Simulation summary

crystal & theory & remark & energy of H in the substitutional position above its ground-state configuration there [eV] & energy penalty for interstitial occupancy by H relative to its most stable state there [eV] \\
\hline
H diffusion along the Σ17 (530)[001] symmetric tilt grain boundary in bcc Mo & PBEsol & the same calculation in r2SCAN missed its lab check & 1.37 & 0.00 \\